Simulation summary

Q: What does r²SCAN+rVV10 give for C11H12Cl2N6O [P-1]?
A: The N 2p orbital occupancy per atom is 3.8, the occupied N 2p band centre relative to the VBM is -4.70 eV, the Cl 3p orbital occupancy per atom is 5.0 and the occupied Cl 3p band centre relative to the VBM is -3.31 eV.

Q: What does DFT-r2SCAN give for Mg5YLa6 [Cmmm]?
A: The elastic constant C11 is 69.2 GPa, the elastic constant C12 is 3.6 GPa, the elastic constant C13 is 28.6 GPa, the elastic constant C22 is 68.9 GPa, the elastic constant C23 is 28.1 GPa and the elastic constant C33 is 42.4 GPa.

Q: What does DFT-r2SCAN give for Y2MnInC [P4/mmm]?
A: The unscreened intraband plasma energy is 3.24 eV, the minimum principal-axis bare plasma energy ħω_p,min is 2.89 eV, the lowest plasmon energy ħω_pl is 13.75 eV, the solar absorptivity of the opaque material is 50 %, the VLT (10 nm film) is 26 % and the bandwidth of hyperbolic dispersion is 0.00 eV.

Q: What does DFT-r2SCAN give for NpMgAg2S4 [P2/m]?
A: The volume per atom is 20.3 A^3/atom.